tetragonal BaCaPd2Si2 (#99) was studied in DFT-PBEsol, where its energy of formation equals -0.68 eV/atom.
tetragonal Al7NSb6 (#119) was studied in mBEEF, where its hole mass (harmonic mean over directions) equals 0.239 m_e.
cubic Ac2FeNaSe6 (#225) was studied in DFT-PBEsol, where its volume equals 23.7 Å³/atom.
tetragonal AlPd12TiV2 (#139) was studied in MACE-MPA-0 (machine-learned potential) (remark: without LO-TO splitting), where its top optical phonon equals 235 cm-1.